First-principles data

orthorhombic PbSe [Cmcm], hole-type charge carriers by HSE06 with spin–orbit coupling => thermopower at 900 K for a doping level of 1e+18 cm⁻³ 492 μV K⁻¹, thermopower at 900 K for a doping level of 1e+19 cm⁻³ 446 μV K⁻¹, thermopower at 900 K for a doping level of 1e+20 cm⁻³ 259 μV K⁻¹, thermopower at 900 K for a doping level of 1e+21 cm⁻³ 118 μV K⁻¹
triclinic K2CdCr2O8·2H2O [P-1], electron transport by HSE06 with spin–orbit coupling => thermopower at 900 K for a doping level of 1e+18 cm⁻³ -798 μV K⁻¹, thermopower at 900 K for a doping level of 1e+19 cm⁻³ -600 μV K⁻¹, thermopower at 900 K for a doping level of 1e+20 cm⁻³ -402 μV K⁻¹, thermopower at 900 K for a doping level of 1e+21 cm⁻³ -203 μV K⁻¹